Calculated properties

Within PET-OMat-S (machine-learned potential), ZrNiCuAl (space group P-3m1) is found to have a ΔH_f of -0.51 eV atom⁻¹.
Ca4N2ClI (space group R-3m, #166) (under biaxial strain of +2.4% in the (11-20) plane) was studied in HSE06, where its lattice strain perpendicular to the (11-20) planes equals -1.051 %.
Within PBEsol, In3GaAs3Sb (space group R3m, #160) is found to have a volume of 28.3 Å^3/atom.
HgHfI6 (space group R-3) was studied in HSE06, where its calculated smallest valence-to-conduction band gap at the same k-point equals 1.706 eV.
SrSn4Se5 (space group Immm, #71) was studied in optB88-vdW, where its calculated energy band gap equals 0.33 eV.
Within r2SCAN, Cd2SrWO6 (space group C2/m) is found to have a mean bond length between the Cd site and its 5 nearest neighbours of 2.302 Å.
SOBr2 (space group P21/m) was studied in DD-RSH-CAM, where its calculated smallest valence-to-conduction band gap at the same k-point equals 4.803 eV.
Within optPBE-vdW, PtRuCuAl (space group P4_2/mmc, #131) is found to have a net spin moment of 0.14 μB per atom.
Within r2SCAN+rVV10, HfNbSi2C4 (space group P3m1, #156) is found to have a volume of 12.6 Å^3/atom.
Within LDA, InGaAlP3 (space group C222_1, #20) is found to have a calculated smallest valence-to-conduction band gap at the same k-point of 1.454 eV.
Within vdW-DF3-opt2, RbNa2AgSO (space group Pmn2_1, #31) is found to have a volume of 23.8 Å^3/atom.
GaGeSb (space group P-3m1) was studied in PBEsol, where its volume equals 26.8 Å^3/atom.
Within LAK, SrAg2Al3 (space group P6/mmm, #191) (constrained to the SrPd2Al3 lattice) is found to have a N(E) within ~0.2 eV of E_F of 0.267 states/eV per atom.
Ag2InAlS2Se2 (space group P1, #1) was studied in HISS, where its v_t (polycrystal) equals 1.978 km s⁻¹ and its Debye temperature derived from elastic moduli equals 228.3 K.
Within mBEEF, AlIn2Se2P2 (space group C2/m) is found to have a ΔH_f of -0.17 eV atom⁻¹.
Within MGGAC, corundum V2O3 (space group R-3c, #167) (-3% biaxial (10-10) strain at constant perpendicular cell length) is found to have a calculated energy band gap of 0.00 eV. Measurements on unstrained V2O3 (phase not stated) find a band gap of 0.6 eV (approximate, insulating phase below about 150 K).
Within LDA+U, Cu8SF6 (space group R-3, #148) (remark: doubtful: the gap is so narrow that the bands may be inverted) is found to have an average electron effective mass of 0.53 m0.
Ra3BaO4 (space group Cmmm, #65) was studied in r2SCAN, where its volume equals 23.0 Å^3/atom.
SrCaC4N4S4 (space group C2) was studied in r2SCAN, where its lowest zone-centre optic mode frequency (negative when imaginary) equals 58.27 cm-1.
Pt3GeSe4Te4 (space group Cm, #8) was studied in r2SCAN+rVV10, where its bulk modulus B equals 42 GPa.
Sr2HfO4 (space group Pbam, #55) was studied in PET-MAD-S 1.6+D3(BJ) (machine-learned potential), where its lattice thermal conductivity at 300 K, averaged over x, y and z equals 7.059 W/mK and its orientation-averaged phonon thermal conductivity at 300 K for isotopically pure material equals 7.080 W/mK.
ZrSn2S3Se3 (space group P3m1, #156) was studied in rVV10, where its bulk modulus B equals 35 GPa.
Within EAM (force field), TiCuAl2 (space group P4/mmm, #123) (remark: doubtful: it relaxed to a cell whose proportions differ from the given one's by over 8%; without LO-TO splitting) is found to have a highest-frequency Γ mode without LO–TO splitting of 301 cm-1.
Ru2Al3 (space group I4/mmm, #139) (uniaxial [100] strain of +2%, laterally clamped) was studied in PET-OMat-S (machine-learned potential) (remark: without LO-TO splitting), where its highest-frequency Γ mode without LO–TO splitting equals 383 cm-1.
GaAl2BSb4 (space group Pmm2, #25) was studied in BEEF-vdW (remark: without LO-TO splitting), where its highest-frequency Γ mode without LO–TO splitting equals 486 cm-1.
Within DD-r2SCANH, rocksaline MgMoN2 is found to have a calculated smallest valence-to-conduction band gap at the same k-point of 2.248 eV.
Within OFR2, MgYPt2 (space group P4/mmm) is found to have a N(E) within ~0.2 eV of E_F of 0.338 states/eV per atom and an avg. Fermi velocity v_F of 6.690 10⁵ m/s.
Within PET-OMAD-S (machine-learned potential), HgGa4As4S (space group R3m, #160) is found to have an elastic stiffness constant C44 of 28.74 GPa, a ν_H of 0.277, a longitudinal sound speed in the polycrystalline material of 4.258 km s⁻¹, a v_t (polycrystal) of 2.365 km s⁻¹ and a Debye temperature derived from elastic moduli of 275.1 K.
CdTlAs3O6 (space group R3, #146) was studied in HSE06, where its calculated smallest valence-to-conduction band gap at the same k-point equals 4.111 eV.
ZrV2Ga4 (space group I4/mmm, #139) was studied in HSE06, where its volume equals 15.2 Å^3/atom.
Sr2Au3Ga (space group Pmm2, #25) was studied in OFR2, where its N(E) within ~0.2 eV of E_F equals 0.583 states/eV per atom.
Within PET-OMAD-S+D3(BJ) (machine-learned potential), HP3-SiS2 is found to have a lattice thermal conductivity at 300 K, averaged over x, y and z of 9.395 W/mK, a lattice thermal conductivity perpendicular to the c axis at 300 K of 8.213 W/mK, a κ_ph ∥ c at 300 K of 11.76 W/mK and an orientation-averaged phonon thermal conductivity at 300 K for isotopically pure material of 9.541 W/mK.